Calculated properties

When tetragonal Ga₂NAs (space group P-4m2) is calculated with revPBE, the lowest optical phonon at the zone centre (negative if imaginary) is 96.16 cm⁻¹.
When hexagonal TaGaC₂ (space group P6₃mc) is calculated with PET-OMat-S (machine-learned potential), the lowest optical phonon at the zone centre (negative if imaginary) is 65.10 cm⁻¹.
We ran GFN1-xTB (tight binding) on a sheet of WMoS4 (+3% uniaxial strain in its plane, at right angles to a shortest lattice vector) and found that its lowest optical phonon at the zone centre (negative if imaginary) is 113.7 cm⁻¹.
When RbLaS2 (space group R-3m) is calculated with PBEsol, the lowest optical phonon at the zone centre (negative if imaginary) is 69.01 cm⁻¹, the mean electronic relative permittivity is 4.826, the long-wavelength refractive index (mean over directions) is 2.197 and the birefringence (extraordinary less ordinary index) is -0.273.